| crystal | symmetry | theory | minimum optical phonon frequency ω_min at the Γ point (imaginary modes negative) [1/cm] |
|---|---|---|---|
| Y2Ga2Al3As7 | R3m, No. 160 | PET-MAD-S 1.6 (machine-learned potential) | -34.12 |